DFT (LDA) run on polar Pca2₁ phase of Hf0.5Zr0.5O2 with 6.25 cat.% Er and compensating vacancies on 1.56% of O sites, coherently strained (001) film, +2% biaxial, disorder represented by one Hf15Zr15Er2O63 quasirandom cell, single ferroelectric domain, 1-axis long, 3-axis parallel to the fluorite-referenced polarization (remark: not checked against measurements) finished: piezoelectric tensor element e33 = -1.99 C/m², piezoelectric tensor element e31 = -1.88 C/m², piezoelectric tensor element e32 = -1.61 C/m², piezoelectric tensor element e15 = -0.36 C/m², piezoelectric tensor element e24 = 0.56 C/m²
optB88-vdW//r2SCAN+rVV10 run on Si(100)-2×1:H, with a single H on every dimer atom, reaction Si-H* + Ru(PhEt)(Et-chd) → Si-Ru(PhEt)(Et-chd·H)* (Ru(PhEt)(Et-chd) = (1-ethyl-1,4-cyclohexadiene)(ethylbenzene)ruthenium), 1.18 nm² supercell (remark: not checked against measurements) finished: adsorbed-product state energy with respect to the isolated reactants (with annealing of the surface) = -1.06 eV